First-principles data

1. orthorhombic manganese phosphide, (100) face, 7.8 Å film: DFT (PBE) work function Φ 4.8 eV